Calculated properties

compound; case; method; nearest nonbonded approach of adsorbate B to surface Se [angstrom]; largest change in B–Cl bond distance upon adsorption [angstrom]
BCl3 adsorbed on a free monolayer of WSe2; coverage 0.66 per nm², intact; r2SCAN+rVV10; 3.37; 0.002